crystal & space group & case & method & density of states N(E) averaged over approximately E$_F$ ± 0.2 eV [states/eV per atom] \\
\hline
TaNbRu5Rh & Pmm2 & - & PBE & 1.098 \\
ordered Ta$_{0.8}$Nb$_{0.2}$C & I4/mmm, no. 139 & shear strain of +2.4% between the [001] and [110] directions & PW91 & 0.324 \\